DFT results

Compound & Theory & Remark & Thermochemical threshold energy at 0 K [eV] \\
\hline
gas-phase dissociative ionization e⁻ + InMe2(NCO) → InMe2 + NCO⁺ + 2 e⁻ & CCSD(T)//ωB97X-D3(BJ) & not checked against measurements & 15.92 \\
the gas-phase dissociative electron attachment e⁻ + VO(OH)3 → V(OH)3⁻ + O & ωB97M-V//ωB97X-D3(BJ) & not checked against measurements; unsure, as CCSD(T) disagrees & 4.82 \\
gas-phase dissociative ionization e⁻ + Si(OMe)3(OiPr) → Si(OMe)2(OiPr) + OCH3⁺ (rearranged) + 2 e⁻ & B2GP-PLYP-D3(BJ)//ωB97X-D3(BJ) & not checked against measurements & 12.49 \\
reaction SiF$_{2}$(NH$_{2}$)$_{2}$(g) + e⁻ → SiF(NH$_{2}$)$_{2}$(g) + F⁻(g) & B2GP-PLYP-D3(BJ)//ωB97X-D3(BJ) & not checked against measurements & 3.66 \\